Computed values

Calculations on PbSiC2 (space group Pmm2) (on the lattice of SnSiC2) with r2SCAN+rVV10 yield a density of electronic states g(E) within roughly 0.2 eV on either side of the Fermi level of 0.281 states/eV per atom. Calculations on MnNi₅Cu₂ intermetallic (space group I4/mmm) (at a pressure of 4 GPa) with PBEsol yield a density of electronic states g(E) within roughly 0.2 eV on either side of the Fermi level of 1.141 states/eV per atom, a spin polarization P close to the Fermi level of -3.42 % and a largest on-site spin moment of 2.889 Bohr magnetons. With HSE03, we obtain for Co₂Ag₂Ru intermetallic (space group I4mm) a density of electronic states g(E) within roughly 0.2 eV on either side of the Fermi level of 0.287 states/eV per atom, a spin polarization P close to the Fermi level of -12.87 % and a largest on-site spin moment of 2.110 Bohr magnetons. With PBEsol, we obtain for Zr₂AgNi₃In₂ intermetallic (space group P4̄m2) (uniaxially strained by +3% along [001], zero transverse strain) a density of electronic states g(E) within roughly 0.2 eV on either side of the Fermi level of 0.683 states/eV per atom, an E_strain of 7.286 meV atom⁻¹ and a uniaxial stress (tension positive) of 4.759 GPa. With MS0, we obtain for Co₃Al₂ intermetallic (space group R3̄m) a density of electronic states g(E) within roughly 0.2 eV on either side of the Fermi level of 0.208 states/eV per atom, a spin polarization P close to the Fermi level of 71.14 % and a largest on-site spin moment of 1.089 Bohr magnetons. With mBEEF, we obtain for barium copper tin germanide (BaCu₂SnGe) (space group I4mm) a density of electronic states g(E) within roughly 0.2 eV on either side of the Fermi level of 0.380 states/eV per atom. Calculations on Sr₃Zn intermetallic (space group P4/mmm) (+1% isotropic strain within the (001) plane) with PBEsol yield a density of electronic states g(E) within roughly 0.2 eV on either side of the Fermi level of 0.924 states/eV per atom, an average band velocity magnitude at EF of 3.401 10⁵ m/s, an E_strain of 0.441 meV atom⁻¹ and an average of the two in-plane principal stresses (tension taken as positive) of 0.288 GPa. Calculations on rock salt InTe (uniaxial strain ε = -2% along [110]) with LDA yield a density of electronic states g(E) within roughly 0.2 eV on either side of the Fermi level of 0.433 states/eV per atom, an average band velocity magnitude at EF of 10.64 10⁵ m/s, an E_strain of 1.931 meV atom⁻¹ and a uniaxial stress (tension positive) of -1.089 GPa. Calculations on magnesium cobalt silicide (Mg₂Co₂Si) (space group P4/mbm) with PBEsol yield a density of electronic states g(E) within roughly 0.2 eV on either side of the Fermi level of 0.693 states/eV per atom, an arithmetic mean of the Voigt and Reuss shear moduli of 61.31 GPa, a VRH Young's modulus of 157.2 GPa, an elastic stiffness constant C11 of 215.0 GPa, an elastic stiffness constant C12 of 140.9 GPa and an elastic stiffness constant C13 of 52.35 GPa. With MVS, we obtain for Rh₂CoSn intermetallic (space group I4/mmm) a density of electronic states g(E) within roughly 0.2 eV on either side of the Fermi level of 0.962 states/eV per atom, an average band velocity magnitude at EF of 2.728 10⁵ m/s, a spin polarization P close to the Fermi level of -68.40 % and a largest on-site spin moment of 2.090 Bohr magnetons. Calculations on tantalum germanide (TaGe) (space group P6₃/mmc) with PBEsol yield a density of electronic states g(E) within roughly 0.2 eV on either side of the Fermi level of 0.485 states/eV per atom, an average band velocity magnitude at EF of 5.934 10⁵ m/s and an energy relative to the P213 phase of 171.2 meV atom⁻¹. Calculations on LiMoOP (space group Pmma) (+2.4% biaxial strain in (100), no Poisson relaxation) with OFR2 yield a density of electronic states g(E) within roughly 0.2 eV on either side of the Fermi level of 0.640 states/eV per atom, an E_strain of 10.10 meV atom⁻¹ and an average of the two in-plane principal stresses (tension taken as positive) of 3.861 GPa. With LDA, we obtain for Pd6Mg2B (space group Fm-3m) a density of electronic states g(E) within roughly 0.2 eV on either side of the Fermi level of 0.322 states/eV per atom. With LDA, we obtain for orthorhombic PdTi martensite a density of electronic states g(E) within roughly 0.2 eV on either side of the Fermi level of 1.233 states/eV per atom and an average band velocity magnitude at EF of 2.849 10⁵ m/s. With r2SCAN, we obtain for WCo intermetallic (space group Pmma) a density of electronic states g(E) within roughly 0.2 eV on either side of the Fermi level of 0.796 states/eV per atom and an average band velocity magnitude at EF of 4.202 10⁵ m/s. With PBEsol, we obtain for La₃Mg₄Lu intermetallic (space group P4/mmm) (+2.25% isotropic strain within the (001) plane) a density of electronic states g(E) within roughly 0.2 eV on either side of the Fermi level of 1.025 states/eV per atom, an E_strain of 3.664 meV atom⁻¹ and an average of the two in-plane principal stresses (tension taken as positive) of 0.828 GPa.